First-principles data

Calculations on GaAlAg₂Se₄ (I4̄) with GGA-PBEsol yield a mh* (harmonic average over directions) of 0.221 mₑ. With r²SCAN, we obtain for PbMg2Se2Te (P3m1) a mh* (harmonic average over directions) of 0.384 mₑ.